Computed values

[HSE] tetragonal RaCaSi (P4/nmm, #129): calculated direct gap E_g^dir = 0.49 eV, calculated band gap with SOC = 0.43 eV, calculated direct band gap with SOC = 0.43 eV
[r²SCAN] Zr2Pd3 (Cmcm): bulk modulus B = 152 GPa
[r2SCAN+rVV10] triclinic BaAg₂IrBr₈ (P1̄, #2): ω_p = 1.14 eV, RMS Fermi velocity = 1.55 ×10⁵ m/s, figure of merit ρ_0λ = 63.3 ×10⁻¹⁶ Ω m², minimum plasma frequency = 0.63 eV, ħω_p (max) = 1.41 eV, resistivity–mean free path product along the best axis = 46.5 ×10⁻¹⁶ Ω m²
[r²SCAN] La6AgAl5 (Cmmm): wavelength of the reflectance dip = 560 nm, reflectance R(λ_dip) = 56 %
[r²SCAN] tetragonal La₂PoO₂ (I4/mmm, #139): calculated direct gap E_g^dir = 2.32 eV, calculated band gap with SOC = 1.53 eV
[r²SCAN] hexagonal NdPdTl (P6̄2m, #189): average partial charge on neodymium by Bader partitioning = 1.50 e, average partial charge on palladium by Bader partitioning = -1.04 e, average partial charge on thallium by Bader partitioning = -0.47 e
[r2SCAN+rVV10] Mg2In5Bi4 (P2/m): worst-axis resistivity scaling figure of merit ρ_0 × λ = 28.8 ×10⁻¹⁶ Ω m²
[r²SCAN] La2Pd4AuSn3 (P-4m2): hyperbolic bandwidth = 0.00 eV, average interband ε₂ between 800 and 2500 nm = 31